{"formula": "reaction Ru(Me-amd)2(CO)2(g) + 1/2 O2(g) → Ru(s) + 2 CH3NC(CH3)NCH2(g) + 2 CO(g) + H2O(g)", "case": "Me-amd: N,N'-dimethylacetamidinate", "xc": "r2SCAN+rVV10//rev-vdW-DF2", "remark": "this method missed its lab check, putting depositions too far uphill", "ΔE_el for the reaction [eV]": 2.57, "Δ_rG at 200 °C, p_i = 1 bar for every gas [eV]": -0.26, "Δ_rG at 300 °C, p_i = 1 bar for every gas [eV]": -0.79, "Δ_rG at 400 °C, p_i = 1 bar for every gas [eV]": -1.31}
{"formula": "NH-terminated TiN(111) with NH at every N site of the next layer", "case": "reaction N-H* + TiBr4 → N-TiBr3* + HBr (first ligand exchange), slab model with a 0.93 nm² lateral cell", "xc": "RPBE//r2SCAN+rVV10", "remark": "r2SCAN+rVV10 missed its lab check on barriers; a higher saddle may lie on the way; a lower path may exist", "highest minimum-to-saddle barrier [eV]": 1.57, "transition-state energy relative to the separated reactants [eV]": 1.32, "reverse activation energy from an intermediate [eV]": 0.47}
{"formula": "magnesia (MgO)", "case": "(B(Mg)–B(Mg)) defect complex, charge +1, spin 1/2, about C2 symmetry, nucleus: O with 1 B at 1.49 Å and 5 Mg at 2.10 to 2.38 Å, 1.49 Å from the atom with the most spin, mean of 2 alike", "xc": "r2SCAN on HSE06 geometries", "remark": "this charge is never the stable one", "¹⁷O quadrupole coupling constant [MHz]": -4.40, "Voronoi atomic spin population ρ [electrons]": 0.054}
{"formula": "gas-phase dissociative ionization e⁻ + Pt(CO)3(PMe3) → Pt(CO)2(PMe3)⁺ + CO + 2 e⁻", "xc": "r2SCAN-D4//ωB97X-D3(BJ)", "remark": "not checked against measurements", "thermochemical threshold at 0 K [eV]": 7.97}
{"formula": "silicon carbide (SiC)", "sg": "F-43m", "case": "Sc substituting for Si at the C core of a 30° Shockley partial, Burgers vector 1/6⟨112⟩, line along ⟨110⟩, glide plane (111), core structure: glide set, with its core atoms paired along the line, one defect per 12.3 Å of line", "xc": "r²SCAN", "distance between scandium and its closest atom in the bulk, charge -1 [Å]": 2.10, "Löwdin partial charge of Sc in the bulk for the -1 charge state [e]": 1.04}
{"formula": "the gas-phase ion-pair formation e⁻ + ZrPh(OMe)3 → ZrPh(OMe)2⁺ (rearranged) + OCH3⁻ + e⁻", "xc": "ωB97M-V//ωB97X-D3(BJ)", "remark": "not checked against measurements", "thermochemical threshold at 0 K [eV]": 9.17}
{"formula": "wurtzite AlN", "sg": "P63mc", "case": "B on Al's site next to C on N's site, charge +2, spin 1/2, about Cs symmetry, nucleus: Al with 3 N at 1.85 to 1.89 Å and 1 C at 2.33 Å, 2.33 Å from the atom with the most spin, mean of 2 alike", "xc": "r2SCAN on HSE06 geometries", "remark": "the isotropic part lacks core polarization", "²⁷Al isotropic hyperfine coupling constant [MHz]": 18.6, "²⁷Al dipolar hyperfine coupling b (A_∥ = a_iso + 2b) [MHz]": 7.06}
{"formula": "C2* → 2 C* on the Al/Ru-terminated RuAl(110) surface", "xc": "optB88-vdW//rev-vdW-DF2", "remark": "the same calculation in rev-vdW-DF2 missed its lab check", "reaction barrier measured from the adsorbed reactant [eV]": 1.20}
{"formula": "NiCl2(10-14) carrying one additional NiCl2 formula unit", "case": "reaction NiBr* + Cl* → NiClBr(g) at the added Ni atom (originally bonded to 4 Cl), periodic surface cell, 1.44 nm² in area", "xc": "RPBE//r2SCAN+rVV10", "remark": "not checked against measurements", "etch product desorption energy [eV]": 0.22}
{"formula": "amorphous oxide of In and Ga in the atomic ratio 1:2", "case": "Ga atom (bonded to 4 O; 3.64 Å from the defect) at an O vacancy (charge 0; the missing O was bonded to 1 In and 2 Ga; nearest metals Ga at 1.2 Å, In at 2.2 Å, Ga at 2.6 Å, Ga at 2.8 Å and Ga at 3.5 Å)", "xc": "r²SCAN", "remark": "not checked against measurements; a learned potential made the glass; with the core hole its sign may differ", "initial-state Ga 1s core-level shift (CLS) from the mean Ga binding energy in the defect-free film [eV]": 0.17, "Ga 1s binding energy shift without final-state effects, relative to the same atom in the absence of the defect [eV]": 0.00}
{"formula": "clean W(100) surface", "case": "one impact of a neutral 25 eV He atom, 0° incidence along the surface normal, b = 1.16 Å and b = 1.63 Å for two top-layer W atoms, T_s = 0 K", "xc": "PBEsol on r2SCAN geometries", "remark": "not checked against measurements; a longer run might end differently; one trajectory, not a mean", "ΔE_final of the relaxed He-holding slab and everything that left it, at rest, relative to the untouched slab plus free He [eV]": 5.32}
{"formula": "amorphous In-Ga-Zn-O (In:Ga:Zn = 3:2:1)", "case": "O atom (bonded to 1 In and 3 Zn at 1.93 to 2.08 Å), quenched, defect-free, sample ID 3", "xc": "r2SCAN with semicore states", "remark": "such values missed their lab check; a learned potential made the glass; the sign means little, as η is near 1", "¹⁷O quadrupolar coupling constant C_Q [MHz]": 2.50}
{"formula": "amorphous oxide of In and Ga in the atomic ratio 2:1", "case": "O atom (bonded to 2 In and 1 Ga; 1.49 Å from the defect) at interstitial H (charge +1; as a hydroxyl; nearest metals Ga at 2.4 Å, Ga at 2.4 Å, Ga at 2.4 Å, In at 2.8 Å and In at 2.9 Å)", "xc": "r²SCAN", "remark": "not checked against measurements; a learned potential made the glass; without the cell's charged background, about 0.2 eV higher per unit of positive charge; with the core hole its sign may differ", "initial-state O 1s core-level shift (CLS) from the mean O binding energy in the defect-free film [eV]": 0.16, "O 1s binding energy shift without final-state effects, relative to the same atom in the absence of the defect [eV]": 0.72}
{"formula": "IGZO (InGaZnO4)", "sg": "P2/m", "case": "(Mg(Zn)–W(In)) defect complex, Ga and Zn ordered in rows, charge +2, spin 1/2, on the In site with 6 O at a mean 2.19 Å, about C1 symmetry, nucleus: W with 6 O at 1.92 to 2.04 Å, part of the defect and with the most spin", "xc": "PBEsol on HSE06 geometries", "remark": "sensitive to the k-mesh", "Voronoi atomic spin population ρ [electrons]": 0.650}
{"formula": "titanium disilicide (TiSi2)", "sg": "Cmcm", "case": "interstitial Li (Li(i)) diffusion, cell edges ordered a < c < b", "xc": "PBEsol on r2SCAN geometries", "remark": "not checked against measurements", "in-plane migration barrier, (010) plane [eV]": 2.24, "3D migration barrier [eV]": 2.81, "formation energy of the highest transition state for Li migration, referenced to bulk Li [eV]": 4.30}
{"formula": "monoclinic hafnium dioxide", "sg": "P2_1/c", "case": "(Si(Hf)–Si(Hf)) defect complex, charge -2, atom: O with 1 Si at 1.66 Å and 2 Hf at 2.30 to 2.39 Å, 1.7 Å from the defect", "xc": "r2SCAN ΔSCF", "remark": "such values missed their lab check", "O 1s XPS chemical shift vs. the equivalent site in the defect-free crystal [eV]": -0.52, "O 1s core-level binding energy shift relative to the average over O sites in the perfect crystal [eV]": -0.27, "O 1s BE shift due to initial-state effects, relative to the same lattice site in the pristine bulk [eV]": -0.66, "final-state contribution to the O 1s core-level shift relative to the same site in the perfect crystal [eV]": 0.14}
{"formula": "missing O atom near the interface of noncrystalline SiO2 with the β-Ga2O3(-201) surface", "case": "β-Ga2O3 side of interface 1, 2.9 Å deep, site bound to 4 Ga atoms", "xc": "HSE", "remark": "one site in one model; a metastable level; this method missed its lab check; includes rebonding", "vertical level above valence band of β-Ga2O3 (charge +1 to 0) [eV]": 4.08, "Franck-Condon shift in the final state of the +1 → 0 charge transition [eV]": 1.57, "vertical level above valence band of β-Ga2O3 (charge 0 to +1) [eV]": 0.66, "Franck-Condon shift in the final state of the 0 → +1 charge transition [eV]": 1.86, "mass-weighted distortion ΔQ (+1/0) [amu^½ Å]": 9.3}
{"formula": "a single Si adatom on α-quartz SiO2(0001) with 9.7 geminal silanols per nm²", "xc": "HSE06//r2SCAN+rVV10", "remark": "the same calculation in r2SCAN+rVV10 missed its lab check on barriers; the adatom is only metastable, as it can react with the surface", "adatom migration barrier for hopping in the most favourable direction [eV]": 0.553}
{"formula": "aluminium oxide (Al2O3)", "case": "primary Al recoil, α-Al2O3 structure type, 6 coordinating O atoms, supercell of 190 atoms at 0 K, momentum imparted along [0.22 -0.47 0.25 1], 41° from the vector to a coordinating atom, Al atom 2.6 Å ahead lying 0.7 Å off the recoil line", "xc": "r2SCAN molecular dynamics", "remark": "this method missed its lab check in oxides; not every stronger kick left damage", "threshold displacement energy for any permanent damage [eV]": 37.4}
{"formula": "InGaZnO4 (R3m) with Ta on 11.1% of the Zn sites (1.4×10²¹ cm⁻³)", "case": "crystal with Ga and Zn in separate layers, periodic array of neutral dopants, at the undoped r2SCAN lattice, site symmetry m, no spin-orbit coupling", "xc": "HSE06 on r2SCAN geometries", "remark": "this method missed its lab check; another form is close in energy, and other methods may prefer it", "Burstein–Moss shift of the undoped host at the same electron concentration in the rigid-band approximation [eV]": 1.902, "m*_e,opt of the undoped host in the RBA at matched carrier density [m_e]": 0.619, "unscreened plasma frequency ħω_p (rigid-band model of the undoped host, same electron density) [eV]": 2.46}
{"formula": "P on Si's site with added H near the interface of HfO2 on Si(001)", "case": "3.1 Å into the Si from interface 1, the upper (001) face of Si against HfO2", "xc": "HISS", "remark": "one site in one model; a metastable level in HSE06; its depth differs with its charge; the same calculation in HSE06 missed its lab check", "Fermi energy relative to the Si VBM at which charge states +1 and 0 are equally stable [eV]": 0.33}
{"formula": "amorphous Si3N4 (F: 4.3 nm⁻², NH: 4.3 nm⁻²)", "case": "surface Si atom (bonded to 4 N, and to N of the adsorbate; 1.4 Å below the adsorbate-free surface's top heavy atom) beside intact adsorbed Hf(NMe2)4, 0.86 nm⁻² coverage", "xc": "HSE06 ΔSCF on r2SCAN+rVV10 geometries", "remark": "its lab check passed, but had no case like this; one small patch, and a learned potential made the glass; the surface is metastable, as it has a lower form", "Si 2p3/2 BE (vs. E_vac of the adsorbate-free surface, one-point calibration to experiment) [eV]": 107.23, "Si 2p3/2 binding energy shift relative to the substrate peak [eV]": 0.14}
{"formula": "amorphous In-Ga-Zn oxide (In:Ga:Zn = 2:1:3)", "case": "Ga atom (bonded to 5 O; 2.51 Å from the defect) at interstitial H (charge -1; as a hydroxyl; nearest metals Zn at 2.4 Å, Zn at 2.5 Å, Ga at 2.5 Å, In at 2.8 Å and Ga at 3.0 Å)", "xc": "r²SCAN", "remark": "not checked against measurements; a learned potential made the glass; metals trap two of the electrons, and in HSE06 such forms are almost never as stable as charge +1; includes a lasting rearrangement of the glass; without the cell's charged background, about 0.2 eV higher per unit of positive charge; with the core hole its sign may differ", "initial-state Ga 1s core-level shift (CLS) from the mean Ga binding energy in the defect-free film [eV]": -0.01, "Ga 1s binding energy shift without final-state effects, relative to the same atom in the absence of the defect [eV]": -0.19}
{"formula": "gas-phase reaction SnCl3I + HI → SnCl2I2 + HCl", "xc": "r2SCAN-D4//ωB97X-D3(BJ)", "remark": "the same calculation in ωB97M-V missed its lab check on activation energies", "ΔH‡(298 K) relative to separated reactants on the singlet surface [kJ/mol]": 51.5}